Simulation summary

HSE06 run on Al₅As₄Sb (R3m) finished: calculated smallest direct gap = 1.576 eV, hole mass (harmonic mean over directions) = 0.287 m_e
DD-r²SCANH run on As₂Cs₃Li₃ (R-3m) finished: calculated smallest direct gap = 2.703 eV
HSE06 run on InKSe₄Zn₂ (I222) finished: calculated smallest direct gap = 2.347 eV, hole mass (harmonic mean over directions) = 0.789 m_e
r²SCANh run on O₆SnSr₂Zr (Pm) finished: calculated smallest direct gap = 4.294 eV